Computed values

crystal & symmetry & measured & functional & birefringence magnitude & refractive index (RI) \\
\hline
BeTh$_{2}$O$_{4}$Se & Pbcm & - & HSE06, of the electrons alone, at long wavelengths & 0.052 & 2.309 \\
KOH & P2$_{1}$/c & KOH (P21/m): refractive index = 1.486 (at 589 nm, least principal value) & HSE06, of the electrons alone, at long wavelengths & 0.014 & 1.499 \\
ScC$_{2}$N$_{3}$Te & Pmma & - & r2SCAN, of the electrons alone, at long wavelengths & 0.461 & 2.207 \\
La$_{2}$GeI$_{2}$ & R$\bar{3}$m & - & r2SCAN, of the electrons alone & 1.280 & 3.190 \\
CuGaSi$_{2}$As$_{4}$ & I$\bar{4}$ & - & r2SCAN, of the electrons alone, at long wavelengths & 0.053 & 3.650 \\
ordered Na$_{0.5}$Li$_{0.5}$RaF$_{3}$ & P4/mmm & - & r2SCAN, of the electrons alone, at long wavelengths & 0.000 & 1.579 \\
LiCuO$_{2}$ & P4$_{1}$2$_{1}$2 & - & r2SCAN, of the electrons alone, at long wavelengths & 0.824 & 3.353 \\
CsCuSe4 & P212121 & - & r2SCAN, of the electrons alone, at long wavelengths & 1.042 & 2.713 \\
Hg2Sb3Cl & C2/c & - & r2SCAN, of the electrons alone, at long wavelengths & 0.507 & 3.549 \\
CsN$_{3}$ & C2/m & - & r2SCAN, of the electrons alone, at long wavelengths & 0.368 & 1.655 \\
SbAsO$_{4}$ & Pnma & - & HSE06, of the electrons alone, at long wavelengths & 0.220 & 1.807 \\
KScTe$_{2}$ & R$\bar{3}$m & - & r2SCAN, of the electrons alone, at long wavelengths & 0.605 & 2.667 \\
Li2CN2 & I4/mmm & - & r2SCAN, of the electrons alone & 0.414 & 1.622 \\
CaMg2Bi2 & P-3m1 & - & r2SCAN, of the electrons alone & 0.079 & 3.280 \\
CsPbI3 & P63/mmc & CsPbI3 (phase not stated): refractive index = 2.46 (at 435 nm) & r2SCAN, of the electrons alone & 0.076 & 2.051 \\
LiYCl$_{2}$ & P6$_{3}$/mmc & - & r2SCAN, of the electrons alone & 1.689 & 3.392 \\
AgCuS & Cmcm & - & HSE06, of the electrons alone, at long wavelengths & 0.086 & 2.670 \\
AgGa$_{2}$O$_{4}$H & R$\bar{3}$m & - & r2SCAN, of the electrons alone, at long wavelengths & 0.082 & 2.146 \\
RbTlP$_{2}$Se$_{6}$ & Imm2 & - & r2SCAN, of the electrons alone & 0.329 & 2.537 \\
ZnAl$_{2}$SiP$_{4}$ & Pmc2$_{1}$ & - & r2SCAN, of the electrons alone, at long wavelengths & 0.035 & 2.894 \\
SrTlAs & Pnma & - & r2SCAN, of the electrons alone & 0.372 & 3.602 \\
K$_{2}$TiO$_{3}$ & Cmcm & - & HSE06, of the electrons alone, at long wavelengths & 0.154 & 1.718 \\
LiBeF$_{3}$ & R$\bar{3}$ & LiBeF3 (phase not stated): refractive index = 1.35 & r2SCAN, of the electrons alone, at long wavelengths & 0.018 & 1.251 \\
AgSbS$_{2}$ & Cmc2$_{1}$ & AgSbS2 (miargyrite, C2/c): size of the birefringence = 0.45 (at 589 nm) & r2SCAN, of the electrons alone, at long wavelengths & 0.323 & 3.220 \\
Tl$_{3}$YF$_{6}$ & Fm$\bar{3}$m & - & HSE06, of the electrons alone, at long wavelengths & 0.000 & 1.630 \\
RbSbP$_{2}$S$_{6}$ & P2$_{1}$ & - & r2SCAN, of the electrons alone, at long wavelengths & 0.368 & 2.360 \\
SbPO$_{4}$ & Cm & - & HSE06, of the electrons alone, at long wavelengths & 0.191 & 1.776 \\
Na$_{2}$CuAs & Cmcm & - & r2SCAN, of the electrons alone, at long wavelengths & 1.108 & 3.073 \\
K$_{3}$Nb$_{3}$O$_{6}$(BO$_{3}$)$_{2}$ & P31m & - & r2SCAN, of the electrons alone, at long wavelengths & 0.006 & 2.034 \\
BeP$_{2}$O$_{6}$ & C2 & - & r2SCAN, of the electrons alone, at long wavelengths & 0.025 & 1.468 \\
Tl$_{2}$WO$_{4}$ & P$\bar{3}$m1 & Tl2WO4 (phase not stated): refractive index = 2.08 (at 589 nm) & r2SCAN, of the electrons alone, at long wavelengths & 0.007 & 2.045 \\
CaBeF$_{4}$ & I4$_{1}$/amd & refractive index = 1.388 (at 589 nm, least principal value) & r2SCAN, of the electrons alone & 0.021 & 1.423 \\